Computed values

amorphous InGaZnO$_{4}$ generated with a cooling rate of 3 K/ps, O atom (neighbours Ga at 1.82 Å (which has 4 O), In at 2.14 Å (6 O), In at 2.22 Å (5 O), In at 2.62 Å (5 O); 2.41 Å from the defect) at an O vacancy holding one H (charge +1; as H on metal; the missing O was bonded to 2 In and 1 Ga; nearest metals Ga at 1.8 Å, In at 2.0 Å, In at 2.4 Å, Zn at 3.2 Å and Zn at 3.3 Å) by LAK on r²SCAN geometries (remark: such values missed their lab check; a learned potential made the glass; the sign means little, as η is near 1) => quadrupole coupling C_Q of ¹⁷O -2.61 MHz, field-gradient asymmetry η 0.99